According to PBEsol, the (110) surface of δ-TiH2 [Fm-3m] (7.7 Å film) has an E_surf of 1.89 J/m².

At the PET-OMAD-S (machine-learned potential) level, a FeNiB2(010) slab [Pmc21] (d_slab = 3.9 Å) shows an E_surf of 2.88 J/m².

At the PET-OMat-S (machine-learned potential) level, a FeSb2(001) slab [Pnnm] (d_slab = 8.3 Å) shows an E_surf of 0.93 J/m².

According to r²SCAN, a PdNiGeSi(110) slab [Pmm2] (d_slab = 7.0 Å) (remark: doubtful: it includes the strain energy of another functional's geometry) has an E_surf of 0.82 J/m².

According to LDA, the (100) surface of ZrTiGe2Si2 [C2] (8.7 Å film) (remark: doubtful: it includes the strain energy of another functional's geometry) has an E_surf of 1.68 J/m².

According to PBEsol, an Al2B2As3Sb(010) slab [Cm] (d_slab = 7.4 Å) has an E_surf of 0.68 J/m².

According to PBE, a Nb2SiC(110) slab [P4/mmm] (d_slab = 7.3 Å) has an E_surf of 0.45 J/m².

According to PBEsol, a Ge5SSe2Te2(11-20) slab [R3m] (d_slab = 8.0 Å) has an E_surf of 0.30 J/m².

At the WC level, a TiNbSi2(010) slab [Cmmm] (d_slab = 6.7 Å) (remark: doubtful: it includes the strain energy of another functional's geometry) shows an E_surf of 1.56 J/m².

At the PBE level, a Mg2SnSiN4(100) slab [I-4] (d_slab = 7.1 Å) shows an E_surf of 2.77 J/m².

At the WC level, a Na2CdPb(110) slab [F-43m] (d_slab = 10.6 Å) shows an E_surf of 0.47 J/m².

At the PET-MAD-S 1.6 (machine-learned potential) level, the (001) surface of SnC [Pnnm] (7.1 Å film) shows an E_surf of 0.65 J/m².

At the PBEsol level, a Cu2InAlO4(010) slab [C2/m] (d_slab = 4.6 Å) shows an E_surf of 1.09 J/m².

At the PET-MAD-S 1.6 (machine-learned potential) level, the (100) surface of HfO2 [Pca21] (10.5 Å film) shows an E_surf of 1.52 J/m².

At the r²SCAN level, an orthorhombic WP2(010) slab (d_slab = 11.1 Å) shows an E_surf of 1.54 J/m².

According to PBE, an alpha-WSi2(001) slab (d_slab = 7.8 Å) has an E_surf of 2.43 J/m².